Compound & Symmetry & System & Theory & Remark & Result \\
\hline
Rh(111) with adsorbed cyclo-CH$_2$CH$_2$CH$_2$CH$_2$CH$_2$CH$_2$ & - & - & detailed balance with unit sticking on rev-vdW-DF2 & this method missed its lab check on binding energies & base-10 logarithm of the desorption rate constant in s⁻¹ at 200 °C 7.5; base-10 logarithm of the desorption rate constant in s⁻¹ at 300 °C 8.8; base-10 logarithm of the desorption rate constant in s⁻¹ at 400 °C 9.8 \\
NiCl$_2$(10$\bar{1}$4) with a single NiCl$_2$ unit added & - & reaction Ni* + TMEDA(g) → Ni(TMEDA)* (TMEDA = tetramethylethylenediamine) at the added Ni atom (originally bonded to 4 Cl), 1.44 nm² supercell & r2SCAN+rVV10 & not checked against measurements & reaction energy of ligand uptake -2.49 eV \\
reaction [Ca(H$_2$O)$_9$]²⁺ + Cl⁻ ⇌ [CaCl(H$_2$O)$_6$]⁺ + 3 H$_2$O in aqueous solution & - & - & LC-ωPBE-D3(BJ)/SMD//B3LYP-D4 with no outer waters & the same calculation in ωB97M-V/SMD missed its lab check; the method's mean absolute error on like measurements is 8.8 log units & log₁₀ K$_{bind}$ (25 °C) 9.7 \\
amorphous Si$_3$N$_4$ with 4.3×10¹⁴ cm⁻² NH$_2$ and 4.3×10¹⁴ cm⁻² NH & - & FC6H4NH2 adsorbed, surface cell area 1.16 nm² & optB88-vdW//r2SCAN+rVV10 & not checked against measurements; one patch of a glass that a learned potential made; the reference surface relaxed to a lower form; the slab has a lower form & adsorption energy for molecular (undissociated) adsorption, negative if favourable -1.01 eV \\
unsupported (100) nanosheet comprising 5 cationic layers of m-Hf$_{0.5}$Zr$_{0.5}$O$_2$ (P21/c) & - & Hf and Zr ordered on alternating planes, unpassivated & one-shot HSE06 on r2SCAN+rVV10 orbitals and geometries & not checked against measurements; the k-mesh can miss a band edge & electron affinity (EA) from the bulk conduction band minimum, higher-vacuum-level face 3.12 eV; E$_{vac}$ − E$_{CBM}$(bulk) at the face with the lower vacuum level 2.89 eV \\
alpha-Al2O3 & R-3c & interstitial H, charge -1, S6 symmetry, local vibrational mode: the highest of 2, an asymmetric Al-H-Al stretch & HSE06 at r2SCAN's lattice & rough, as the stretch pulls hard on its neighbours & harmonic wavenumber ν̃ 2185 cm^-1 \\
the aqueous half-reaction [MoOCl2(OH)2(H2O)]⁻ + H⁺ + e⁻ ⇌ [MoCl2(OH)3(H2O)]⁻ & - & - & PBE0-D3(BJ)/SMD//B3LYP-D4 with 12 explicit outer waters & the method's mean absolute error on like measurements is 0.19 V & standard electrode potential relative to the standard hydrogen electrode (SHE) 0.02 V \\
4-atom Al cluster on the Cu(111) surface & - & lowest-energy geometry found, no chemical reaction with the support & r2SCAN+rVV10 & this method missed its lab check; a larger cell may hold a lower, longer shape & E$_b$ = [n E$_{adatom}$/slab − E$_{cluster}$/slab − (n − 1) E$_{slab}$]/n 0.34 eV; dissociation energy for loss of one atom as an isolated adatom 0.53 eV; E$_f$/atom, referenced to the bulk metal 0.07 eV; binding energy per atom relative to free atoms (positive = bound) 3.67 eV; energy required to break up into separate 2- and 2-atom clusters on the surface 0.72 eV \\
indium arsenide (InAs) & - & arsenic vacancies, charge state +3 & DFT-PBEsol & a lower structure may have been missed; this charge state may not be the stable one & d(vac–In) for the 4 In atoms closest to the vacancy 3.23 Å \\
gas-phase dissociation GaMe2(AsH3) → GaMe2 + AsH3 & - & - & PBE0-D3(BJ)//ωB97X-D3(BJ) & not checked against measurements & bond dissociation energy D_0 0.27 eV \\
H$_3$O⁺-assisted cleavage of the Ga–O bond by HF in water for the GaF$_2$(H$_2$O)-OGa(OH)$_2$(H$_2$O) cluster model of Ga$_2$O$_3$ & - & 3 more waters included explicitly, 1 mol dm⁻³ etchant with its components already associated, metal first takes up the new ligand & LC-ωPBE-D3(BJ)/SMD//B3LYP-D4 & this method missed its lab check; the metal has fewer neighbors than in many solids, so may react far more easily than its film; the metal may hold too few waters; ωB97M-V's barriers on metals are below measured ones; forms with a further bridge, which can be much lower, were left out & effective activation Gibbs energy at 25 °C (maximum rise above the lowest preceding minimum, reactants included) 34.5 kJ mol⁻¹; base-10 logarithm of the per-bond Eyring rate in s⁻¹ at 25 °C and a pre-associated etchant concentration of 1 mol L⁻¹ 6.8 \\
isolated system of one neutral beryllium atom and one neutral copper atom & - & lowest electronic state found, classical scattering, repulsive part of the potential, Cu projectile on a stationary Be target, lab-frame energy & scalar-relativistic r2SCAN & not checked against measurements & elastic stopping cross section at 805 eV 295 eV Å²; elastic stopping cross section at 2415 eV 480 eV Å²; elastic stopping cross section at 8051 eV 673 eV Å²; elastic stopping cross section at 24153 eV 802 eV Å² \\